First-principles data

Ra2MgCaSe4 [P2/m] was studied in PBEsol, where its hole effective mass (harmonic mean over directions) equals 0.335 m_0, its G_VRH equals 22.44 GPa, its Hill Young's modulus E_H equals 57.66 GPa, its Poisson's ratio (Voigt–Reuss–Hill average) equals 0.285 and its aggregate compressional wave velocity V_P equals 3.596 km s⁻¹.